Relaxed structures from a DFT study of the reaction As-Se + H2 → As-H + H-Se of one molecule with one As-Se bond in amorphous As2Se3

They can include metastable forms, forms that only their symmetry keeps from distorting, and reference structures, such as a clean host or a free molecule. Many lattices were held, and may come from another functional. Learned potentials proposed many of the starting structures, and made any amorphous part.

A cell of the film with the gas or its products, at a minimum along the reaction's path (42 As, 2 H and 63 Se atoms), relaxed in r2SCAN+rVV10:
107
Lattice="14.4986 0.0658 0.3982 0.066 14.5726 -0.5141 0.3982 -0.5143 14.3585" pbc="T T T"
Se 4.39 5.366 0.253
As 11.889 3.543 0.411
As 1.004 13.793 0.532
Se 7.686 3.3 0.564
Se 13.261 7.135 0.554
Se 8.638 13.534 0.616
As 0.52 5.576 0.853
H 11.111 7.673 1.094
Se 0.326 11.58 1.345
Se 3.26 13.951 1.335
As 9.749 8.244 1.509
Se 10.959 1.661 1.622
Se 2.686 3.083 1.647
Se 10.516 10.528 1.583
Se 13.826 3.564 1.832
As 4.89 4.01 2.136
Se 3.89 10.283 2.139
As 7.079 12.808 2.312
As 8.883 2.449 2.531
As 3.739 7.927 2.777
Se 1.384 8.393 2.842
Se 7.074 9.051 2.809
As 9.673 4.786 2.868
Se 0.282 6.332 3.145
Se 11.612 13.294 3.147
Se 5.944 0.377 3.167
Se 7.514 5.42 3.756
Se 10.296 7.886 3.834
As 13.869 12.563 3.755
As 2.159 -0.084 3.951
As 2.126 3.601 3.975
As 5.438 10.373 4.015
Se 4.003 5.104 4.193
Se 8.247 13.129 4.414
As 7.998 7.709 4.561
Se 13.069 10.521 4.74
Se 11.088 4.473 4.786
As 10.904 11.67 4.814
Se 3.488 12.961 4.758
Se 3.33 1.734 5.004
Se 13.513 1.669 5.143
Se 4.388 8.5 5.089
As 11.099 2.108 5.258
As 6.466 0.164 5.582
As 1.605 11.728 5.6
Se 7.516 2.328 5.712
Se 7.603 10.459 6.512
Se 11.136 13.313 6.611
As 1.918 4.392 6.986
Se 2.389 6.725 6.981
As 5.983 12.048 7.248
Se 0.699 13.4 7.164
Se 2.933 10.707 7.343
Se 10.928 6.763 7.368
As 13.677 2.183 7.489
Se 14.023 4.587 7.499
Se 11.287 2.388 7.701
Se 14.063 8.734 7.717
Se 7.947 4.957 7.759
Se 10.704 10.03 7.963
Se 7.555 13.817 7.952
As 7.984 2.562 8.08
As 12.147 11.955 8.31
Se 3.784 -0.073 8.354
As 7.778 8.987 8.461
As 0.803 7.18 8.74
As 2.413 12.716 8.722
As 12.021 8.265 8.928
Se 5.392 8.764 8.94
As 9.949 5.337 9.04
Se 5.857 2.555 9.187
Se 2.614 4.026 9.3
As 5.565 11.054 9.588
As 5.708 0.227 9.821
Se 7.905 10.762 10.087
Se 11.177 13.183 10.148
As 0.714 2.989 10.241
Se 2.12 8.643 10.157
Se 14.21 11.036 10.539
Se 9.127 7.041 10.621
Se 1.574 0.791 10.91
Se 4.719 5.824 11.145
As 13.317 13.171 11.32
Se 8.631 3.812 11.65
Se 12.033 5.044 11.734
As 4.099 13.612 11.711
As 2.641 6.889 11.78
Se 8.285 0.277 12.211
Se 1.33 3.791 12.435
As 5.863 7.528 12.43
H 7.928 9.79 12.367
As 9.828 5.726 12.523
As 13.593 6.73 12.499
Se 12.149 8.674 12.51
Se 1.998 12.688 12.624
As 14.05 10.199 12.812
Se 5.924 12.483 12.825
Se 13.013 1.496 13.001
Se 4.613 1.201 13.106
As 0.877 1.488 13.14
As 9.528 2.13 13.12
Se 3.752 8.414 13.28
Se 12.906 12.215 13.519
Se 7.929 9.502 13.83
As 6.648 0.112 14.025
As 9.87 10.938 13.975
Se 6.708 6.225 14.28

A cell of the film after the gas was taken out (42 As and 63 Se atoms), relaxed in r2SCAN+rVV10:
105
Lattice="14.4986 0.0658 0.3982 0.066 14.5726 -0.5141 0.3982 -0.5143 14.3585" pbc="T T T"
Se 4.445 5.5 0.228
As 11.863 3.463 0.465
Se 7.759 3.241 0.609
Se 8.579 13.589 0.6
As 1.005 13.857 0.55
Se 12.481 7.03 0.926
As 0.066 5.845 1.005
Se 3.278 14.07 1.319
As 8.828 8.55 1.392
Se 0.372 11.637 1.384
Se 2.693 3.272 1.591
Se 11.015 1.549 1.661
Se 13.817 3.618 1.856
Se 4.003 10.287 1.86
Se 10.142 10.469 1.871
As 4.93 4.095 2.09
As 7.062 12.859 2.311
As 8.962 2.387 2.578
As 3.479 8.043 2.681
Se 1.123 8.553 2.794
As 9.775 4.749 2.899
Se 6.865 8.433 2.937
Se 11.589 13.163 3.175
Se 5.96 0.417 3.257
Se 0.175 6.468 3.338
As 5.479 10.434 3.744
As 13.87 12.575 3.808
As 2.179 3.674 3.949
Se 7.641 5.163 3.927
Se 10.256 7.824 3.854
As 2.225 -0.102 3.977
Se 4.079 5.143 4.183
Se 8.268 13.057 4.402
Se 3.65 12.951 4.724
Se 11.244 4.482 4.787
As 8.169 7.428 4.784
Se 13.152 10.522 4.838
Se 4.244 8.746 4.929
As 10.958 11.599 4.942
Se 3.348 1.775 4.981
Se 13.626 1.635 5.135
As 11.215 2.123 5.247
As 1.744 11.7 5.536
As 6.551 0.106 5.673
Se 7.694 2.216 5.812
Se 7.632 10.364 6.525
Se 11.176 13.324 6.655
As 1.999 4.419 6.982
Se 2.426 6.764 6.961
Se 0.762 13.399 7.007
As 6.016 11.948 7.241
Se 10.963 6.801 7.434
Se 2.926 10.712 7.39
As 13.788 2.161 7.478
Se 14.104 4.572 7.478
Se 11.399 2.372 7.69
Se 8.086 4.851 7.836
Se 14.093 8.775 7.768
Se 7.589 13.71 7.965
Se 10.751 10.077 8.074
As 8.105 2.457 8.188
Se 3.817 -0.083 8.357
As 12.2 12.006 8.38
As 7.804 8.927 8.513
As 0.857 7.202 8.743
As 2.379 12.755 8.689
Se 5.405 8.676 8.891
As 12.069 8.292 9.001
As 10.082 5.311 9.101
Se 5.93 2.469 9.205
Se 2.677 4.053 9.306
As 5.536 10.962 9.571
As 5.746 0.144 9.831
Se 2.201 8.652 10.13
Se 7.833 10.653 10.191
Se 11.241 13.294 10.182
As 0.753 3.075 10.276
Se 14.137 11.001 10.63
Se 9.169 6.97 10.679
Se 1.592 0.865 10.92
Se 4.845 5.78 11.004
As 13.362 13.2 11.384
Se 8.76 3.699 11.653
As 2.812 6.886 11.702
As 4.086 13.573 11.707
Se 12.146 5.159 11.811
Se 8.281 0.213 12.225
As 6.084 7.499 12.196
Se 1.31 3.873 12.488
As 9.879 5.641 12.567
Se 11.949 8.789 12.651
Se 1.98 12.701 12.653
Se 5.91 12.447 12.836
As 13.911 10.24 12.923
Se 13.052 1.5 13.017
As 13.392 6.878 12.957
Se 4.612 1.169 13.054
Se 4.014 8.472 13.064
As 0.911 1.556 13.157
As 9.578 2.018 13.163
Se 12.877 12.317 13.601
As 6.632 0.079 14.028
Se 6.864 6.154 14.081
Se 7.921 9.43 14.107
As 9.807 10.923 14.103

A cell of the film with the gas or its products, at a minimum along the reaction's path (42 As, 2 H and 63 Se atoms), relaxed in r2SCAN+rVV10:
107
Lattice="14.9012 -0.2211 -0.0206 -0.2177 14.3998 -0.0265 -0.032 -0.0269 14.0221" pbc="T T T"
Se 4.955 13.279 -0.02
As 10.989 9.694 0.108
Se 1.711 12.162 0.334
As 5.711 6.012 0.425
As 12.338 3.497 0.527
As 4.608 1.29 0.75
As 2.111 4.286 0.944
As 1.082 0.714 1.125
As 9.381 5.295 1.255
Se 1.288 6.543 1.458
Se 6.303 10.658 1.819
Se 13.52 11.967 1.939
Se 0.558 2.944 2.153
Se 8.361 2.389 2.344
Se 4.132 3.828 2.318
Se 9.473 7.486 2.285
As 3.945 10.427 2.362
As 8.657 12.568 2.485
Se 3.407 0.12 2.813
As 7.121 7.443 2.784
Se 10.789 13.793 2.768
As -0.156 10.304 2.913
As 6.652 0.888 3.05
Se 12.644 8.929 3.028
Se 4.039 8.251 3.42
As 10.527 2.663 3.459
As 13.208 6.599 3.483
Se 0.706 6.936 3.708
Se 9.276 10.601 3.789
As 7.05 9.691 3.897
As 3.397 2.175 4.01
Se 14.719 0.193 4.297
Se 7.377 13.488 4.282
Se 3.808 11.477 4.542
Se 13.496 3.519 4.581
Se 10.776 0.635 4.775
As 7.227 5.871 4.768
Se 5.629 1.933 4.967
As 13.169 12.68 4.969
Se 9.969 4.304 5.117
Se 0.113 11.329 5.095
Se 4.992 6.144 5.576
As 4.248 9.347 5.617
Se 12.747 6.756 5.846
As 13.804 1.585 5.991
Se 8.547 7.482 6.064
As 12.126 4.493 6.272
Se 11.83 9.874 6.401
Se 1.986 9.107 6.451
Se 1.139 2.356 6.861
As 4.897 4.15 7.034
As 8.476 0.938 7.143
Se 2.007 5.489 7.05
Se 2.385 13.471 7.072
Se 13.08 13.25 7.333
Se 7.272 3.862 7.416
Se 9.154 13.098 7.539
Se 5.661 11.759 7.617
As 13.393 10.884 7.927
Se 10.293 2.244 8.047
As 7.141 7.913 7.975
As 0.467 4.13 8.333
As 2.241 7.579 8.3
As 10.753 8.94 8.388
Se 8.506 9.828 8.504
As 1.282 0.145 8.788
As 3.922 12.824 8.814
Se -0.068 7.8 8.931
Se 6.97 0.722 9.049
As 7.374 12.788 9.096
Se 4.681 5.099 9.23
Se 3.053 1.607 9.659
Se 11.697 10.71 9.682
As 2.593 10.909 9.667
As 6.967 4.527 9.751
Se 8.092 6.66 9.801
Se 13.197 1.445 9.977
As 10.814 1.022 10.063
Se 0.884 12.473 10.31
Se 1.542 3.256 10.351
As 12.84 3.704 10.821
As 0.463 8.552 11.185
H 13.416 10.35 11.33
As 10.459 3.083 11.477
As 4.03 7.354 11.722
H 14.035 10.585 11.683
Se 3.988 10.873 11.676
Se 13.22 7.487 11.82
As 9.257 12.023 11.761
Se 1.715 6.68 12.04
As 6.386 -0.073 12.083
Se 9.905 8.72 12.192
Se 4.682 5.114 12.344
As 2.951 12.948 12.49
Se 8.048 10.083 12.628
Se 6.258 2.121 12.86
Se 14.032 3.624 12.889
Se 8.321 13.859 13.018
Se 2.546 1.503 13.429
Se 7.818 5.577 13.442
Se 11.093 12.035 13.368
Se 14.115 0.113 13.483
Se 10.865 1.878 13.49
As 14.233 12.163 13.634
Se 11.232 5.508 13.817
Se 4.96 8.233 13.783
Se 13.117 8.523 13.954

A cell of the film with the gas or its products, at a minimum along the reaction's path (42 As, 2 H and 63 Se atoms), relaxed in r2SCAN+rVV10:
107
Lattice="14.9012 -0.2211 -0.0206 -0.2177 14.3998 -0.0265 -0.032 -0.0269 14.0221" pbc="T T T"
Se 13.697 8.237 0.02
Se 1.711 11.988 0.161
As 12.412 3.71 0.433
As 5.677 6.154 0.463
As 9.805 10.011 0.499
As 4.571 1.188 0.587
H 11.162 9.33 0.644
As 2.074 4.112 0.781
As 1.035 0.511 0.994
As 9.454 5.32 1.208
Se 1.383 6.384 1.345
Se 6.443 10.717 1.807
Se 13.573 11.885 1.773
Se 0.515 2.764 1.997
Se 4.103 3.681 2.135
As 4.071 10.502 2.292
Se 9.566 7.466 2.352
Se 8.313 2.605 2.461
As 8.723 12.67 2.507
Se 3.384 0.002 2.676
Se 10.841 13.912 2.727
As 7.204 7.519 2.837
As -0.085 10.29 2.841
As 6.656 0.968 3.021
Se 12.752 8.864 3
Se 4.127 8.307 3.317
As 10.558 2.749 3.461
As 13.327 6.546 3.46
Se 0.836 6.826 3.592
As 3.317 2.072 3.842
As 7.141 9.789 3.922
Se 9.355 10.752 3.897
Se 14.723 0.148 4.235
Se 7.408 13.607 4.274
Se 13.579 3.492 4.497
Se 3.859 11.51 4.485
Se 10.836 0.715 4.767
As 7.347 5.986 4.84
Se 5.5 1.9 4.919
Se 0.166 11.358 5.007
As 13.179 12.648 4.957
Se 10.106 4.399 5.149
Se 5.063 6.18 5.529
As 4.281 9.363 5.533
Se 12.966 6.727 5.832
As 13.833 1.563 5.916
Se 8.641 7.658 6.103
As 12.29 4.481 6.251
Se 2.003 9.066 6.296
Se 11.971 9.85 6.513
Se 1.184 2.342 6.804
As 4.936 4.221 7.029
Se 2.062 5.489 6.996
Se 2.429 13.496 6.962
As 8.534 0.99 7.064
Se 13.183 13.225 7.318
Se 7.326 3.897 7.353
Se 9.177 13.133 7.445
Se 5.704 11.7 7.572
As 13.662 10.867 7.914
Se 10.315 2.281 8.066
As 7.376 8.029 8.127
As 2.267 7.611 8.2
As 0.529 4.126 8.283
As 11.051 8.938 8.555
As 1.311 0.168 8.671
Se 8.81 9.88 8.706
As 3.934 12.786 8.717
Se -0.041 7.842 8.816
Se 6.912 0.738 8.869
As 7.395 12.829 8.998
Se 4.802 5.223 9.212
As 2.566 10.868 9.482
Se 3.106 1.598 9.573
As 7.07 4.539 9.693
Se 8.338 6.592 9.801
Se 13.264 1.496 9.905
Se 12.216 10.603 9.857
As 10.896 0.998 10.026
Se 0.865 12.412 10.187
Se 1.619 3.256 10.292
As 12.824 3.743 10.732
As 0.484 8.721 11.033
As 10.487 3.032 11.465
Se 3.988 10.778 11.467
As 4.166 7.524 11.659
As 9.315 12.319 11.704
Se 13.381 7.498 11.817
As 6.313 -0.027 11.865
Se 1.837 6.919 11.908
Se 7.611 10.645 12.205
As 2.957 12.831 12.345
Se 4.667 5.263 12.389
Se 9.187 8.942 12.449
Se 5.934 2.157 12.594
Se 14.075 3.687 12.771
Se 8.291 14.246 12.768
Se 14.114 -0.116 13.261
Se 2.492 1.326 13.308
As 14.234 11.941 13.429
Se 10.97 1.968 13.545
Se 7.756 5.528 13.508
Se 10.86 12.003 13.544
Se 11.172 5.619 13.625
Se 5.076 8.4 13.733
Se 4.959 13.156 13.801
H 12.823 9.414 13.872

A cell of the film after the reaction (42 As, 2 H and 63 Se atoms), relaxed in r2SCAN+rVV10:
107
Lattice="14.9012 -0.2211 -0.0206 -0.2177 14.3998 -0.0265 -0.032 -0.0269 14.0221" pbc="T T T"
Se 1.688 11.971 0.156
As 12.44 3.638 0.473
As 5.74 6.134 0.456
H 14.188 7.355 0.47
As 9.85 10.087 0.485
As 4.587 1.176 0.572
H 11.217 9.421 0.606
As 2.107 4.095 0.788
As 1.047 0.495 0.996
As 9.499 5.342 1.249
Se 1.419 6.384 1.356
Se 6.465 10.748 1.794
Se 13.533 11.86 1.761
Se 0.551 2.752 2.013
Se 4.125 3.678 2.149
Se 9.604 7.508 2.346
As 4.093 10.53 2.283
Se 8.311 2.647 2.504
As 8.742 12.695 2.516
Se 3.413 -0.013 2.663
Se 10.856 13.951 2.738
As 7.239 7.543 2.821
As -0.084 10.281 2.802
As 6.671 0.978 3.034
Se 12.781 8.805 2.962
Se 4.157 8.328 3.295
As 10.564 2.786 3.483
As 13.404 6.521 3.495
Se 0.91 6.853 3.608
As 3.323 2.056 3.834
As 7.157 9.81 3.907
Se 9.372 10.774 3.9
Se 14.735 0.14 4.212
Se 7.43 13.623 4.287
Se 13.611 3.491 4.5
Se 3.885 11.521 4.481
Se 10.854 0.747 4.781
As 7.377 6.011 4.83
Se 5.497 1.885 4.931
As 13.19 12.637 4.924
Se 0.173 11.338 4.971
Se 10.152 4.445 5.174
Se 5.084 6.184 5.501
As 4.3 9.367 5.519
As 13.86 1.55 5.906
Se 13.043 6.723 5.865
Se 8.642 7.7 6.095
As 12.343 4.481 6.268
Se 2.022 9.063 6.282
Se 11.968 9.846 6.484
Se 1.213 2.315 6.796
As 4.961 4.231 7.01
Se 2.093 5.466 6.968
Se 2.43 13.464 6.951
As 8.556 1.013 7.056
Se 7.353 3.918 7.332
Se 13.192 13.217 7.285
Se 9.201 13.16 7.451
Se 5.721 11.69 7.567
As 13.661 10.861 7.883
Se 10.324 2.313 8.073
As 7.378 8.057 8.123
As 2.304 7.59 8.17
As 0.559 4.108 8.263
As 11.047 8.95 8.534
As 1.316 0.141 8.662
Se 8.815 9.906 8.698
As 3.943 12.769 8.705
Se 6.903 0.755 8.834
Se -0.001 7.8 8.803
As 7.4 12.853 8.982
Se 4.826 5.227 9.198
As 2.584 10.846 9.476
Se 3.116 1.561 9.571
As 7.098 4.555 9.676
Se 8.351 6.618 9.786
Se 12.21 10.626 9.823
Se 13.284 1.497 9.909
As 10.907 1.034 10.034
Se 0.866 12.377 10.167
Se 1.644 3.238 10.277
As 12.883 3.744 10.758
As 0.526 8.673 11.022
As 10.529 3.075 11.469
Se 3.986 10.77 11.475
As 4.193 7.509 11.669
Se 13.381 7.499 11.745
As 9.298 12.343 11.66
As 6.289 -0.03 11.821
Se 1.865 6.878 11.924
Se 7.617 10.655 12.191
As 2.937 12.817 12.341
Se 4.73 5.254 12.379
Se 5.9 2.153 12.548
Se 9.213 8.977 12.462
Se 8.484 -0.134 12.748
Se 14.11 3.663 12.809
Se 14.124 -0.107 13.27
Se 2.499 1.32 13.312
As 14.205 11.939 13.423
Se 10.966 1.961 13.532
Se 7.834 5.535 13.513
Se 10.863 12.071 13.489
Se 11.282 5.618 13.732
Se 5.115 8.379 13.739
Se 4.953 13.154 13.776
Se 13.434 8.476 13.885

A cell of the film with the gas or its products, at a minimum along the reaction's path (42 As, 2 H and 63 Se atoms), relaxed in r2SCAN+rVV10:
107
Lattice="14.4986 0.0658 0.3982 0.066 14.5726 -0.5141 0.3982 -0.5143 14.3585" pbc="T T T"
Se 4.43 5.529 0.132
As 11.792 3.522 0.421
Se 8.456 13.666 0.504
As 0.988 13.961 0.464
Se 7.72 3.282 0.602
Se 12.474 7.109 0.831
Se 0.347 11.736 1.243
Se 3.266 14.114 1.236
As 14.544 5.963 1.293
As 8.821 8.644 1.288
Se 2.645 3.327 1.489
Se 10.978 1.601 1.633
Se 10.113 10.6 1.683
Se 13.777 3.682 1.771
Se 3.957 10.37 1.902
As 4.875 4.148 2.02
As 7.03 12.912 2.283
As 8.926 2.418 2.567
As 3.578 8.053 2.627
Se 1.227 8.568 2.706
As 9.749 4.773 2.878
Se 6.898 8.556 2.864
Se 11.539 13.276 3.125
Se 5.901 0.463 3.215
Se 0.162 6.531 3.225
Se 10.264 7.892 3.733
As 13.792 12.488 3.696
As 2.091 3.741 3.837
As 5.454 10.495 3.759
As 2.187 -0.048 3.882
Se 7.617 5.252 3.875
Se 3.984 5.22 4.094
Se 12.927 10.312 4.249
Se 8.297 13.196 4.327
As 8.189 7.519 4.701
Se 3.644 13.06 4.66
Se 11.222 4.516 4.767
As 10.899 11.575 4.763
Se 3.26 1.852 4.893
Se 4.318 8.711 4.897
Se 13.6 1.664 5.089
As 11.196 2.157 5.242
As 1.728 11.878 5.504
As 6.51 0.158 5.62
Se 7.557 2.312 5.745
Se 7.681 10.429 6.459
H 13.77 10.951 6.485
Se 11.402 13.253 6.484
As 2.027 4.476 6.892
Se 0.831 13.606 7.002
Se 2.553 6.793 7.125
H 13.992 11.227 7.152
As 6.058 12.014 7.168
Se 14.125 4.684 7.345
Se 2.888 10.802 7.325
As 13.824 2.272 7.413
Se 10.91 6.796 7.405
Se 11.434 2.388 7.686
Se 8.014 4.897 7.789
Se 14.115 8.46 7.784
Se 10.823 10.025 7.9
Se 7.643 13.753 7.895
As 8.093 2.503 8.096
Se 3.895 -0.037 8.342
As 7.821 8.981 8.441
As 12.066 12.026 8.446
As 2.419 12.836 8.653
Se 5.413 8.741 8.8
As 0.931 7.085 8.885
As 12.044 8.242 8.988
As 10.001 5.324 9.065
Se 2.676 3.865 9.165
Se 5.999 2.489 9.262
As 5.555 11.022 9.491
As 5.819 0.147 9.82
As 0.674 3.075 10.133
Se 7.844 10.695 10.134
Se 2.131 8.728 10.188
Se 10.873 13.047 10.284
Se 9.102 6.985 10.641
Se 14.065 11.057 10.6
Se 1.413 0.856 10.841
Se 4.727 5.861 11.014
As 13.092 13.194 11.316
Se 8.715 3.723 11.632
As 4.007 13.605 11.607
Se 12.095 5.189 11.744
As 2.79 7.053 11.835
As 6.097 7.539 12.129
Se 8.196 0.254 12.211
Se 1.233 3.919 12.336
As 9.84 5.668 12.53
Se 11.879 8.826 12.569
Se 1.894 12.779 12.558
As 13.345 6.929 12.85
Se 5.817 12.503 12.789
Se 4.507 1.217 12.915
As 13.843 10.268 12.883
Se 12.954 1.556 12.973
Se 4.119 8.648 13.05
As 0.816 1.625 13.074
As 9.518 2.045 13.15
Se 12.8 12.34 13.57
As 9.674 11.018 13.945
As 6.505 0.144 13.973
Se 6.855 6.188 14.027
Se 7.813 9.494 14.044

A cell of the film after the reaction (42 As, 2 H and 63 Se atoms), relaxed in r2SCAN+rVV10:
107
Lattice="14.4986 0.0658 0.3982 0.066 14.5726 -0.5141 0.3982 -0.5143 14.3585" pbc="T T T"
Se 4.358 5.549 0.211
Se 8.472 13.675 0.442
Se 7.662 3.357 0.536
As 11.81 3.462 0.45
As 0.903 13.575 0.473
Se 0.612 11.157 0.696
Se 12.552 6.957 0.846
As 0.117 5.695 0.903
Se 3.132 13.889 1.337
As 9.204 8.807 1.479
Se 2.646 3.204 1.573
Se 10.867 1.591 1.651
Se 10.296 10.909 1.69
Se 13.747 3.55 1.866
As 4.875 4.07 2.01
Se 4.014 10.142 2.01
As 7.225 12.806 2.316
As 8.829 2.502 2.529
Se 1.655 8.173 2.747
As 9.646 4.864 2.801
As 4.018 7.753 2.759
Se 7.162 8.796 2.855
As 0.371 11.047 3.089
Se 0.405 6.234 3.238
Se 5.841 0.216 3.257
Se 13.058 9.522 3.468
Se 10.311 7.948 3.817
As 1.985 -0.008 3.897
As 2.142 3.643 3.936
Se 7.536 5.371 3.851
As 5.457 10.489 3.865
Se 13.598 13.136 4.084
Se 4.08 5.098 4.158
Se 8.56 13.281 4.275
Se 11.12 4.684 4.688
As 8.167 7.603 4.733
H 13.504 8.959 4.764
Se 3.075 12.912 4.786
Se 3.326 1.723 4.908
Se 4.677 8.552 5.017
As 11.731 11.86 5.035
Se 13.483 1.922 5.155
As 11.068 2.352 5.239
As 6.633 0.071 5.598
Se 7.509 2.329 5.719
As 1.147 11.976 5.888
H 12.649 11.17 6.056
Se 7.624 10.57 6.531
Se 11.054 13.512 6.699
Se 2.322 6.902 6.848
As 1.847 4.564 6.917
As 5.972 12.129 7.228
Se 13.959 4.817 7.439
Se 10.854 6.959 7.403
Se 2.719 10.913 7.426
As 13.604 2.415 7.499
Se 0.572 13.747 7.479
Se 11.214 2.63 7.679
Se 7.957 5.008 7.745
Se 13.971 8.909 7.686
Se 7.547 13.838 8.046
As 7.968 2.607 8.082
Se 10.624 10.227 8.162
Se 3.794 0.02 8.328
As 12.06 12.188 8.433
As 7.714 9.074 8.483
As 0.781 7.352 8.659
Se 5.302 8.821 8.791
As 2.401 12.912 8.823
As 9.945 5.446 9.039
As 11.976 8.423 8.985
Se 5.833 2.643 9.174
Se 2.522 4.243 9.249
As 5.421 11.086 9.527
As 5.683 0.324 9.831
Se 2.128 8.781 10.073
As 0.629 3.182 10.202
Se 7.694 10.748 10.21
Se 11.113 13.385 10.288
Se 14.021 11.083 10.492
Se 9.064 7.107 10.63
Se 1.581 1.024 10.862
Se 4.707 5.906 11.044
As 13.302 13.259 11.353
Se 8.615 3.837 11.606
As 2.684 7.055 11.717
As 4.098 13.765 11.703
Se 11.997 5.163 11.758
Se 8.218 0.327 12.205
As 5.97 7.622 12.209
Se 1.162 3.987 12.416
As 9.758 5.767 12.517
Se 1.913 12.911 12.497
Se 11.91 8.759 12.641
As 13.878 10.229 12.76
As 13.354 6.828 12.854
Se 5.848 12.561 12.851
Se 13.006 1.492 13.014
Se 3.913 8.653 13.042
Se 4.599 1.333 13.124
As 0.881 1.637 13.104
As 9.499 2.164 13.089
Se 12.878 12.288 13.546
As 9.748 11.041 13.884
As 6.615 0.176 14.058
Se 6.736 6.31 14.124
Se 7.981 9.466 14.08

A cell of the film after the gas was taken out (42 As and 63 Se atoms), relaxed in r2SCAN+rVV10:
105
Lattice="14.4986 0.0658 0.3982 0.066 14.5726 -0.5141 0.3982 -0.5143 14.3585" pbc="T T T"
Se 4.424 5.543 0.176
As 11.832 3.505 0.402
Se 8.545 13.622 0.519
As 0.978 13.894 0.493
Se 7.734 3.274 0.559
Se 12.456 7.083 0.849
As 14.536 5.959 1.334
As 8.836 8.588 1.321
Se 0.348 11.672 1.325
Se 3.251 14.1 1.258
Se 2.68 3.315 1.527
Se 10.992 1.585 1.594
Se 13.786 3.669 1.793
Se 3.96 10.319 1.837
Se 10.124 10.527 1.789
As 4.912 4.143 2.038
As 7.051 12.884 2.247
As 8.943 2.416 2.524
As 3.493 8.053 2.648
As 9.76 4.775 2.844
Se 1.142 8.573 2.788
Se 6.87 8.493 2.857
Se 11.571 13.213 3.119
Se 5.934 0.437 3.183
Se 0.145 6.496 3.274
As 5.463 10.472 3.694
Se 10.253 7.868 3.783
As 13.851 12.604 3.75
As 2.196 -0.045 3.91
As 2.154 3.714 3.883
Se 7.622 5.216 3.854
Se 4.049 5.186 4.136
Se 8.26 13.111 4.335
Se 11.216 4.514 4.742
As 8.164 7.481 4.71
Se 3.596 13.002 4.673
Se 13.121 10.549 4.766
Se 3.338 1.823 4.909
Se 4.292 8.747 4.888
As 10.931 11.634 4.869
Se 13.588 1.666 5.107
As 11.178 2.155 5.206
As 1.678 11.773 5.48
As 6.515 0.135 5.598
Se 7.625 2.263 5.743
Se 7.603 10.411 6.467
Se 11.153 13.351 6.59
As 1.926 4.476 6.901
Se 2.363 6.819 6.883
Se 0.719 13.465 6.974
As 5.979 11.989 7.177
Se 2.871 10.754 7.314
As 13.739 2.221 7.444
Se 14.031 4.634 7.42
Se 10.916 6.837 7.374
Se 11.347 2.393 7.653
Se 14.037 8.819 7.724
Se 8.028 4.894 7.773
Se 7.553 13.744 7.905
Se 10.704 10.117 8.038
As 8.056 2.498 8.115
Se 3.786 -0.048 8.305
As 12.174 12.035 8.318
As 7.764 8.968 8.452
As 2.347 12.788 8.634
As 0.819 7.251 8.687
Se 5.361 8.71 8.815
As 10.026 5.346 9.035
As 12.016 8.321 8.953
Se 5.895 2.503 9.165
Se 2.632 4.097 9.215
As 5.485 10.995 9.503
As 5.715 0.175 9.779
Se 2.174 8.703 10.06
Se 7.777 10.686 10.137
Se 11.239 13.37 10.098
As 0.716 3.119 10.202
Se 9.116 7.003 10.616
Se 14.1 11.044 10.575
Se 1.561 0.913 10.852
Se 4.792 5.82 10.959
As 13.342 13.248 11.329
Se 8.72 3.736 11.6
As 2.764 6.942 11.646
As 4.05 13.614 11.643
Se 12.101 5.197 11.742
As 6.036 7.544 12.134
Se 8.251 0.25 12.165
Se 1.278 3.926 12.41
As 9.838 5.682 12.506
Se 11.901 8.831 12.58
Se 1.943 12.743 12.592
Se 5.874 12.485 12.77
As 13.35 6.92 12.875
As 13.863 10.281 12.867
Se 4.579 1.208 12.988
Se 13.027 1.548 12.954
Se 3.97 8.519 13.014
As 0.887 1.61 13.09
As 9.546 2.058 13.106
Se 12.836 12.362 13.542
As 6.599 0.114 13.963
Se 6.836 6.205 14.017
Se 7.925 9.441 14.014
As 9.787 10.962 14.014
